At the DFT (r2SCAN) level, Hf6Hg4C5 (space group No. 164) shows a mean atomic volume of 15.9 Å³ per atom.
According to DFT (r2SCAN), Nb2Mo3Si2N8 (space group P-6m2) (no spin) has a mean atomic volume of 10.9 Å³ per atom.
At the DFT (r2SCAN) level, BaSrY2Pd4 (space group Pmm2) shows a mean atomic volume of 25.9 Å³ per atom.
At the DFT (r2SCAN) level, Mo6SbS8 (space group R-3) shows a mean atomic volume of 18.5 Å³ per atom.